Simulation summary

Calculations on STaTe (No. 160) with optB88-vdW yield a calculated energy band gap of 0.00 eV.